First-principles data

Crystal & Symmetry & Functional & Fermi-level density of states g(E$_F$) in the presence of SOC [per eV per atom] \\
\hline
RaYbAgSe$_3$ & Cmcm & r2SCAN+rVV10 & 0.56 \\